Computed values

optB88-vdW gives Sb2AsS2 [C2/m, monoclinic] (at 3 GPa) a density of states within about 0.2 eV of the Fermi level of 0.019 states/eV per atom.